DFT results

Task: estimate the PBE+D3(BJ) result for In2GaSe3 [P1].
Answer: energy of formation -0.50 eV/atom

Q: What does PBE give for a sheet of Mo3Se4S2?
A: The energy of formation is -0.75 eV/atom.

Task: estimate the PET-OMat-S (machine-learned potential) result for SiGeC14 [Imm2].
Answer: energy of formation 0.54 eV/atom

Q: What does PET-OMat-S (machine-learned potential) give for a sheet of TaSnSe4 [P2/m] (thickness 1 layer) (remark: doubtful: it includes the strain energy of another functional's geometry)?
A: The energy of formation is -0.55 eV/atom.

Task: estimate the PBEsol result for IrPd2Ni5Si8 [Pm] (remark: doubtful: it includes the strain energy of another functional's geometry).
Answer: energy of formation -0.59 eV/atom

Task: estimate the PBE+D3 result for Ga2Al2SiO8 [C2/m].
Answer: energy of formation -2.59 eV/atom

Q: What does PET-MAD-S 1.6 (machine-learned potential) give for In4SeS3 [Pm-3m]?
A: The energy of formation is -0.57 eV/atom.

Task: estimate the PET-MAD-S 1.6 (machine-learned potential) result for Cs2TlInF6 [Fm-3m].
Answer: energy of formation -2.80 eV/atom

Task: estimate the MACE-MPA-0 (machine-learned potential) result for CaLaAlO4 [I4mm].
Answer: energy of formation -3.35 eV/atom

Q: What does MACE-MPA-0 (machine-learned potential) give for Sn2SiGeO8 [P1]?
A: The energy of formation is -1.93 eV/atom.

Q: What does PBEsol give for B20 CoGe?
A: The energy of formation is -0.30 eV/atom.

Q: What does PBEsol give for NbP2 [C2/m]?
A: The energy of formation is -0.80 eV/atom.

Task: estimate the PET-MAD-S 1.6 (machine-learned potential) result for ZnCd3Te4 [P-43m].
Answer: energy of formation -0.58 eV/atom

Task: estimate the PBE result for Co3Pt2Cu3 [P-4m2] (remark: doubtful: it includes the strain energy of another functional's geometry).
Answer: energy of formation 0.02 eV/atom

Task: estimate the PBE result for AlIn2B3N6 [Cm] (remark: doubtful: it includes the strain energy of another functional's geometry).
Answer: energy of formation -0.38 eV/atom

Q: What does r2SCAN give for Sc3AlN4 [C2/m]?
A: The energy of formation is -1.92 eV/atom.

Task: estimate the r2SCAN result for a sheet of 3R-MoTe2 [R3m] (thickness 1 layer) (remark: doubtful: it includes the strain energy of another functional's geometry).
Answer: energy of formation -0.29 eV/atom

Q: What does PET-OMat-S (machine-learned potential) give for CdPb2Cl6 [P-31m]?
A: The energy of formation is -1.28 eV/atom.

Q: What does LAK give for Cs4Au7Sn2 [R-3m] (remark: doubtful: it includes the strain energy of another functional's geometry)?
A: The energy of formation is -0.52 eV/atom.

Task: estimate the PBE+D3(BJ) result for Hf3ZrP4I4 [P3m1].
Answer: energy of formation -0.92 eV/atom

Task: estimate the PBEsol result for CdInGaSe4 [P222].
Answer: energy of formation -0.55 eV/atom

Q: What does LDA give for Ba2SrCaZr4O12 [I4/mmm] (remark: doubtful: it includes the strain energy of another functional's geometry)?
A: The energy of formation is -3.62 eV/atom.

Q: What does PBEsol give for Ti3CN2 [C2/m]?
A: The energy of formation is -1.64 eV/atom.

Task: estimate the LDA result for Sr2HfZrO6 [P4/mcc] (remark: doubtful: it includes the strain energy of another functional's geometry).
Answer: energy of formation -3.70 eV/atom